Simulation summary

rhombohedral Ti$_{2}$Nb$_{2}$Ru in R$\bar{3}$m | MS0 (remark: doubtful: the cell and its end members may not have kept one structure) | energy of mixing from Ti4Ru and Nb4Ru in the R-3m structure: 61.18 meV/atom